At the r2SCAN level, tetragonal CrNi₉Si₂ (P4/mmm) shows a real part ε1 of the complex permittivity for 633 nm light of -12 and an ε2 at 633 nm of 30. According to r²SCAN+U shifted to the HSE06 gap, ScCrV2O6 (P1) has a n (λ = 589 nm, E at 56° to a) of 2.29, a n (λ = 589 nm, E at 23° to c) of 2.32 and a refractive index at 589 nm in a direction 28° from the b axis of 2.40. According to r2SCAN, tetragonal Zr₄PdZn₃ (P4/mmm) has a d(log moment)/d(log volume) of 3.44 and a bulk modulus under hydrostatic loading of 121 GPa. According to r²SCAN+rVV10, cubic La₆Ga₂NF (Fm3̄m) has a wavelength of the reflectance dip of 540 nm and a reflectance at the local minimum of the reflection spectrum of 58 %. According to r2SCAN, Sr3CaF8 (I4/mmm) has a CBM effective mass of 0.56 m_0. At the r2SCAN level, hexagonal TaMoIr₆ (P6̄m2) shows an EFG Vzz (Ta) of -7.14 ×10²¹ V/m², a ηQ(Ta) of 0.00, a magnitude of CQ(Ta) of 547 MHz, a highest zero-field quadrupole resonance frequency of the Ta nuclei of 117 MHz, an EFG Vzz (Mo) of -2.41 ×10²¹ V/m² and a ηQ(Mo) of 0.00. At the r2SCAN level, rhombohedral Ba₂Pt₆GeB (R3̄m) shows an average Bader charge of Ba of 1.33 e, an average Bader charge of Pt of -0.54 e, an average Bader charge of Ge of 0.41 e and an average Bader charge of B of 0.20 e. According to r2SCAN, CaMgPd2Ga2 (P-3m1) has an elastic shear modulus of 32.1 GPa, an elastic modulus (E) of 84.1 GPa, a ν of 0.31, a ρ of 6.05 g/cc, a bulk modulus under hydrostatic loading of 67.8 GPa and a universal anisotropy index A^U of 1.2.